{"formula": "NaLiGeTeO6", "sg": "R3", "case": "on the lattice of NaLiTiTeO6", "xc": "DD-PBE0", "computed energy band gap [eV]": 6.04}